Computed values

With PBE, we obtain for W₂NbS₄Se₂ (Cm) (remark: doubtful: it includes the strain energy of another functional's geometry) a formation energy of -0.82 eV atom⁻¹.
Calculations on MoAg (Cmmm) with PBEsol (remark: doubtful: it includes the strain energy of another functional's geometry) yield a formation energy of 0.49 eV atom⁻¹.
With PBE+U, we obtain for Ba₅Ni₄NO₁₃ (Pm) a formation energy of -1.92 eV atom⁻¹.
With rev-vdW-DF2, we obtain for WMoS₂Te₂ (P-6m2) a formation energy of -0.47 eV atom⁻¹.
With PBEsol, we obtain for NaBiS₂ (Cmmm) (remark: doubtful: it includes the strain energy of another functional's geometry) a formation energy of -0.82 eV atom⁻¹.
With PBEsol, we obtain for Cd5Se4Te (C2/m) a formation energy of -0.42 eV atom⁻¹.
Calculations on CrCoCl₃Br₃ (R3) with MACE-MPA-0 (machine-learned potential) (remark: doubtful: it includes the strain energy of another functional's geometry) yield a formation energy of -0.82 eV atom⁻¹.
With PBEsol, we obtain for Pu2C3-type Y₂C₃ a formation energy of -0.34 eV atom⁻¹.
Calculations on AgIn2Sn2 (I4/mmm) with PET-OMAD-S (machine-learned potential) yield a formation energy of 0.00 eV atom⁻¹.
Calculations on InGaS2 (P-3m1) with optB88-vdW yield a formation energy of -0.70 eV atom⁻¹.
Calculations on Sn4GeSiO8 (P3m1) with r2SCAN yield a formation energy of -1.47 eV atom⁻¹.
With r2SCAN, we obtain for PbAl₂HfO₆ (R32) a formation energy of -2.78 eV atom⁻¹.
With PBE, we obtain for ZrMo₃Fe₃Si₆ (Cmm2) (remark: not the ground state) a formation energy of -0.34 eV atom⁻¹.
With r2SCAN, we obtain for Co3Ni4Al4 (P3m1) (remark: doubtful: it includes the strain energy of another functional's geometry) a formation energy of -0.25 eV atom⁻¹.
With vdW-DF-cx, we obtain for In4GaAsSb4 (R3m) a formation energy of -0.09 eV atom⁻¹.
With RPBE, we obtain for Cr₄GaInC₂ (P-6m2) (remark: doubtful: it includes the strain energy of another functional's geometry) a formation energy of 0.00 eV atom⁻¹.
With WC, we obtain for Sc₂InGaO₆ (P-3m1) (remark: doubtful: it includes the strain energy of another functional's geometry) a formation energy of -2.53 eV atom⁻¹.
Calculations on In₅NAs₄ (I-4m2) with TPSS (remark: doubtful: it includes the strain energy of another functional's geometry) yield a formation energy of -0.04 eV atom⁻¹.
With LAK, we obtain for SnIn2Te4 (I-4m2) (remark: doubtful: it includes the strain energy of another functional's geometry) a formation energy of -0.17 eV atom⁻¹.
With PBE, we obtain for Hg₂Zn₅STe₆ (R3m) a formation energy of -0.36 eV atom⁻¹.
With SevenNet-0 (machine-learned potential), we obtain for KScNb₂O₆ (Amm2) a formation energy of -2.53 eV atom⁻¹.
Calculations on GaCN2 (P63/mmc) with PET-OMat-S (machine-learned potential) yield a formation energy of 0.12 eV atom⁻¹.
In the lab, LiCl (Fm-3m) shows a formation enthalpy of -408 kJ/mol (298 K). Calculations on B1 LiCl with PBE+D3 yield a formation energy of -2.00 eV atom⁻¹.
With PBEsol, we obtain for Ta₂AgAl (Pmmm) a formation energy of 0.02 eV atom⁻¹.